DFT results

* Pb2CdSn2S5 [R-3m]: GGA-PBEsol formation energy from the elements -0.51 eV/atom
* Cu2InGaSe2S2 [Fmm2]: PBEsol+D3(BJ) (remark: doubtful: it includes the strain energy of another functional's geometry) formation energy from the elements -0.48 eV/atom
* Pt2AgCu [P4mm]: GGA-PBEsol formation energy from the elements -0.02 eV/atom
* Cs2SrCaCl6 [Fm-3m]: GGA-PBEsol formation energy from the elements -2.33 eV/atom
* Ba2HFI2 [P-4m2]: HSE06 hybrid DFT (remark: doubtful: it includes the strain energy of another functional's geometry) formation energy from the elements -2.27 eV/atom
* AgCu2I4 [P-42m]: PET-MAD-S 1.6 (machine-learned potential) formation energy from the elements -0.38 eV/atom
* La2Ga2AlAs5 [I-4m2]: GGA-PBEsol formation energy from the elements -0.43 eV/atom
* BaZn2Pb3S6 [C2/m]: r2SCAN+SOC formation energy from the elements -0.83 eV/atom
* Pb4Sn2S2TeSe3 [C2]: AM05 formation energy from the elements -0.45 eV/atom
* Ni2AuPb [P4/mmm]: HSE06 hybrid DFT formation energy from the elements 0.12 eV/atom
* Rb3NaI4 [Cmmm]: GGA-PBEsol formation energy from the elements -1.57 eV/atom
* Ni2PbO4 [Fd-3m]: GGA-PBEsol (remark: doubtful) formation energy from the elements -0.83 eV/atom
* BaSiCl5F [I4mm]: r2SCAN meta-GGA formation energy from the elements -2.05 eV/atom
* GaAlSTeSe [P1]: PET-OMat-S (machine-learned potential) formation energy from the elements -0.64 eV/atom
* ScHfIrAg [F-43m]: MACE-MPA-0 (machine-learned potential) formation energy from the elements -0.56 eV/atom
* Sr2Cu2ZnO2Se2 [I4/mmm]: rMS-RPBEl formation energy from the elements -1.31 eV/atom
* ordered Y3GeTe1.5Se0.5 [C2]: DFT-LDA (remark: doubtful: it includes the strain energy of another functional's geometry) formation energy from the elements -1.43 eV/atom
* Lu6TeS12 [R-3]: HSE06 hybrid DFT (remark: doubtful: it includes the strain energy of another functional's geometry) formation energy from the elements -1.64 eV/atom
* TiRuRhAl [P4mm]: HSE06 hybrid DFT (remark: doubtful: it includes the strain energy of another functional's geometry) formation energy from the elements -1.18 eV/atom
* Ge4PbC3 [P3m1]: HSE06 hybrid DFT formation energy from the elements 0.89 eV/atom
* TiVC [R-3m]: r2SCAN meta-GGA formation energy from the elements -0.63 eV/atom
* Au5Si [P-62m]: HSE06 hybrid DFT (remark: doubtful: it includes the strain energy of another functional's geometry) formation energy from the elements 0.12 eV/atom
* Fe2CoPb [F-43m]: r2SCAN meta-GGA formation energy from the elements 0.38 eV/atom
* Sn7S5SeTe [R3m]: HSE06 hybrid DFT formation energy from the elements -0.33 eV/atom
* Hf2Pt2S2Te5Se [Cm]: r2SCAN meta-GGA formation energy from the elements -0.74 eV/atom
* ordered Ba0.8Ca0.2S [R-3m]: r2SCAN meta-GGA formation energy from the elements -2.42 eV/atom
* ordered Cd0.125Hg0.375Zn0.5Se [P3m1]: PET-OMat-S+D3(BJ) (machine-learned potential) formation energy from the elements -0.42 eV/atom
* AuFeI4 [I-4]: r2SCAN meta-GGA (remark: not the ground state) formation energy from the elements -0.39 eV/atom
* Ti4CuAl5 [P-6m2]: HSE06 hybrid DFT formation energy from the elements -0.26 eV/atom
* Hf2NSe [P63/mmc]: HSE06 hybrid DFT (remark: doubtful: it includes the strain energy of another functional's geometry) formation energy from the elements -1.39 eV/atom
* Sc4Sb3Se [Pm-3m]: DFT-LDA formation energy from the elements -1.20 eV/atom
* CoAu3 [R-3m]: GGA-PBEsol formation energy from the elements 0.17 eV/atom